Compound; Space group; System; Theory; Result
Ta3NbN2; P3m1; -; DFT-PBEsol; "in-plane ρλ product 10.95 10⁻¹⁶ Ω m²; out-of-plane (c-axis) ρλ product 9.513 10⁻¹⁶ Ω m²; VRH Poisson's ratio 0.298; polycrystalline longitudinal sound velocity 5.685 km s⁻¹; polycrystalline transverse sound velocity 3.048 km s⁻¹; θ_D from elastic constants 428.1 K"
NbTiC2; P4/mmm; -; DFT (r2SCAN); "in-plane ρλ product 9.766 10⁻¹⁶ Ω m²; out-of-plane (c-axis) ρλ product 9.461 10⁻¹⁶ Ω m²"
HfGaAl2; P4/mmm; -; DFT-PBEsol; "in-plane ρλ product 8.834 10⁻¹⁶ Ω m²; out-of-plane (c-axis) ρλ product 8.644 10⁻¹⁶ Ω m²; VRH Poisson's ratio 0.279; polycrystalline longitudinal sound velocity 4.895 km s⁻¹; polycrystalline transverse sound velocity 2.711 km s⁻¹; θ_D from elastic constants 353.1 K"
cubic ReO3; Pm-3m; +1.5% uniaxial strain along [111], other dimensions held; r²SCAN+D3(BJ)-ATM; "in-plane ρλ product 13.24 10⁻¹⁶ Ω m²; out-of-plane (c-axis) ρλ product 12.88 10⁻¹⁶ Ω m²; total energy per atom referenced to zero strain 3.356 meV per atom; uniaxial tensile stress (negative in compression) 5.377 GPa"
CuInSb; P3m1; on the lattice of AuInSb; DFT-PBEsol; "in-plane ρλ product 10.14 10⁻¹⁶ Ω m²; out-of-plane (c-axis) ρλ product 10.05 10⁻¹⁶ Ω m²"
Mo2CuAl; P4/mmm; cell parameters taken from Ti2CuAl; DFT-PBEsol; "in-plane ρλ product 8.161 10⁻¹⁶ Ω m²; out-of-plane (c-axis) ρλ product 14.86 10⁻¹⁶ Ω m²"
BaV2P2; I4/mmm; -; DFT-PBEsol; "in-plane ρλ product 13.35 10⁻¹⁶ Ω m²; out-of-plane (c-axis) ρλ product 28.43 10⁻¹⁶ Ω m²; VRH Poisson's ratio 0.285"
Zr2InMg; P4/mmm; cell parameters taken from Zr2InAl; DFT-PBEsol; in-plane ρλ product 9.239 10⁻¹⁶ Ω m²
TiTaWAg; P4mm; -; vdW-DF2; "in-plane ρλ product 10.18 10⁻¹⁶ Ω m²; out-of-plane (c-axis) ρλ product 8.332 10⁻¹⁶ Ω m²"
YZrC2; P4/mmm; -; r²SCAN+D3(BJ); "in-plane ρλ product 9.739 10⁻¹⁶ Ω m²; out-of-plane (c-axis) ρλ product 9.887 10⁻¹⁶ Ω m²"
Mo2AuC; R-3m; cell parameters taken from Nb2AuC; DFT (r2SCAN); "in-plane ρλ product 11.02 10⁻¹⁶ Ω m²; out-of-plane (c-axis) ρλ product 9.449 10⁻¹⁶ Ω m²"
rocksalt hafnium nitride; Fm-3m; uniaxial strain ∥ [111]: -0.8%; DFT (r2SCAN); "in-plane ρλ product 6.546 10⁻¹⁶ Ω m²; out-of-plane (c-axis) ρλ product 6.685 10⁻¹⁶ Ω m²; total energy per atom referenced to zero strain 0.740 meV per atom; uniaxial tensile stress (negative in compression) -2.555 GPa"
RhPdZn2; P4/mmm; -; DFT-PBEsol; "in-plane ρλ product 13.65 10⁻¹⁶ Ω m²; out-of-plane (c-axis) ρλ product 16.29 10⁻¹⁶ Ω m²; VRH Poisson's ratio 0.315; polycrystalline longitudinal sound velocity 5.242 km s⁻¹; polycrystalline transverse sound velocity 2.723 km s⁻¹; θ_D from elastic constants 382.4 K"
WRuIr2; P4/mmm; cell parameters taken from WRuNi2; DFT-PBEsol; "in-plane ρλ product 9.286 10⁻¹⁶ Ω m²; out-of-plane (c-axis) ρλ product 8.262 10⁻¹⁶ Ω m²"
TiSiSb; P4/nmm; -; DFT-PBEsol; "in-plane ρλ product 12.53 10⁻¹⁶ Ω m²; out-of-plane (c-axis) ρλ product 38.72 10⁻¹⁶ Ω m²; VRH Poisson's ratio 0.178; polycrystalline longitudinal sound velocity 6.363 km s⁻¹; polycrystalline transverse sound velocity 3.982 km s⁻¹; θ_D from elastic constants 503.0 K"
MgCdZn2; I4/mmm; cell parameters taken from MgAuZn2; DFT (r2SCAN); "in-plane ρλ product 8.357 10⁻¹⁶ Ω m²; out-of-plane (c-axis) ρλ product 7.992 10⁻¹⁶ Ω m²"
Pt (platinum); Fm-3m; biaxially strained by +1.5% in the (111) plane; LDA (VWN); "in-plane ρλ product 3.837 10⁻¹⁶ Ω m²; out-of-plane (c-axis) ρλ product 3.174 10⁻¹⁶ Ω m²"
BaPt3Si2; P6/mmm; -; DFT-PBEsol; "in-plane ρλ product 15.13 10⁻¹⁶ Ω m²; out-of-plane (c-axis) ρλ product 7.731 10⁻¹⁶ Ω m²; VRH Poisson's ratio 0.409"
TiPd2Sn; P4/mmm; -; DFT (r2SCAN); "in-plane ρλ product 13.70 10⁻¹⁶ Ω m²; out-of-plane (c-axis) ρλ product 37.48 10⁻¹⁶ Ω m²"
CuNiSb; P4/nmm; -; DFT-PBEsol; "in-plane ρλ product 8.541 10⁻¹⁶ Ω m²; out-of-plane (c-axis) ρλ product 9.511 10⁻¹⁶ Ω m²; VRH Poisson's ratio 0.343; polycrystalline longitudinal sound velocity 4.502 km s⁻¹; polycrystalline transverse sound velocity 2.204 km s⁻¹; θ_D from elastic constants 298.6 K"
Mo2CGe; R3m; cell parameters taken from V2CGe; DFT-PBEsol; "in-plane ρλ product 7.220 10⁻¹⁶ Ω m²; out-of-plane (c-axis) ρλ product 9.946 10⁻¹⁶ Ω m²"
B2 ruthenium aluminide; -; uniaxial strain ∥ [111]: -4.5%; r²SCAN+rVV10; "in-plane ρλ product 5.545 10⁻¹⁶ Ω m²; out-of-plane (c-axis) ρλ product 5.519 10⁻¹⁶ Ω m²; total energy per atom referenced to zero strain 34.43 meV per atom; uniaxial tensile stress (negative in compression) -19.73 GPa"
HfTiAg2; P4mm; -; DFT (r2SCAN); "in-plane ρλ product 11.95 10⁻¹⁶ Ω m²; out-of-plane (c-axis) ρλ product 20.07 10⁻¹⁶ Ω m²"
Nb (niobium); Im-3m; uniaxial strain ∥ [001]: -1.5%; DFT-PBEsol; "in-plane ρλ product 3.854 10⁻¹⁶ Ω m²; out-of-plane (c-axis) ρλ product 3.747 10⁻¹⁶ Ω m²; total energy per atom referenced to zero strain 2.094 meV per atom; uniaxial tensile stress (negative in compression) -2.389 GPa"